Computed values

Zr3V2ZnSb3 in P63/mcm, no. 193 was studied in GGA-PBE, where its volume equals 19.2 Å³/atom. Within HSE, Rb3LiS2 in Ibam is found to have a calculated band gap of 3.00 eV. Within HSE, Cs2(OH)2·H2O in Imm2 is found to have a calculated band gap of 5.50 eV. BaB2O3F2 in P31m, no. 157 was studied in an optimally tuned hybrid (PBE-based), where its tuned share of exact exchange at short range equals 35.8 % and its spread of the Wannier function that it's tuned on equals 0.92 Å². SnO in R3c was studied in optB86b-vdW, where its density equals 5.56 g/cm³ and its energy above competing phases equals 205 meV/atom. Experimentally, SnO (cubic or tetragonal) has a density of 6.446 g/cm³. Within r2SCAN+D4, AgGeI3 in P3m1, no. 156 is found to have a density of 5.21 g/cm³ and an energy above competing phases of 54 meV/atom. K2CN2 in C2/m was studied in r²SCAN, where its density equals 2.19 g/cm³ and its cohesive energy equals 4.38 eV/atom. Zr4Pd3Sn4 in P-43m, no. 215 was studied in r²SCAN, where its density equals 7.84 g/cm³, its energy above competing phases equals 110 meV/atom, its cohesive energy equals 5.08 eV/atom and its states at Fermi level equals 0.17 per eV per atom. Within HSE, RbSnSb in P63mc, no. 186 is found to have a calculated band gap of 0.67 eV. Within GGA-PBE, Gd6PtAu2 in P-62m is found to have a density of 10.48 g/cm³, an energy above competing phases of 59 meV/atom, a cohesive energy of 4.39 eV/atom and a states at Fermi level of 1.46 per eV per atom. Within HSE, Li2BaPbF6 in Fm-3m, no. 225 is found to have a calculated band gap of 6.58 eV. Cs5Co3O8 in C2, no. 5 was studied in r2SCAN+U, where its volume equals 21.4 Å³/atom.